crystal  space group  case  method  remark  result
Ti2Pt2GeSi  P-4m2  copper on the platinum site, 1 in 16  r²SCAN  -  lattice constant a 4.167 angstrom; cell length c 5.900 angstrom; avg. dopant–NN distance (8 neighbors) 2.503 angstrom; lattice volume change on a per-atom basis -0.563 %
Ga2Al2As3P  Fmm2  -  PET-MAD-S 1.6 (machine-learned potential)  -  ΔH_f -0.5 eV atom⁻¹
BeO  P42/mnm  neutral vacant oxygen site, 32-atom cell, O-rich  r²SCAN  -  E_f 7.9 eV
ordered PbS0.5Te0.5  R-3m  (11-20)-oriented surface, 4.4 Å film  MACE-MPA-0 (machine-learned potential)  -  surface energy 0.1 J/m^2
ordered Mg0.5Zn0.5O  Cm  (010)-oriented surface, 5.0 Å film  optB88-vdW  -  electron affinity χ 3.3 eV
Nb5SbO6  I4/mmm  -  r²SCAN+rVV10  -  ΔH_f -1.9 eV atom⁻¹
tetragonal NaNbO3  P4/mbm  -  GGA-PBE  -  Hill-averaged shear modulus G_H 103.6 GPa; Hill-averaged Young's modulus 245.6 GPa; elastic stiffness constant C11 214.2 GPa; elastic stiffness constant C12 63.20 GPa; elastic stiffness constant C13 61.29 GPa; elastic stiffness constant C33 414.8 GPa
NaFeAs  P4/nmm  (100)-oriented surface, 7.7 Å film  LDA  doubtful: it includes the strain energy of another functional's geometry  surface energy 1.3 J/m^2
gamma-InSe  R3m  two-dimensional crystal, 1 layer  r²SCAN+D4  doubtful: it includes the strain energy of another functional's geometry  ΔH_f -0.6 eV atom⁻¹
TaAsP  C2/m  (100)-oriented surface, 4.0 Å film  GGA-PBEsol  -  ⟨d_NN⟩ 2.511 angstrom; slab thickness between the outermost nuclei 3.160 angstrom; minimum interatomic distance 2.428 angstrom
Al5GaN6  P31m  -  GGA-PBEsol  -  lattice constant a 5.409 angstrom; cell length c 5.025 angstrom; ρ_calc 3.764 g/cc; ⟨d_NN⟩ 1.895 angstrom; minimum interatomic distance 1.885 angstrom
In2GaP3  I-4m2  -  GGA-PBE  -  V/N 24 Å³/atom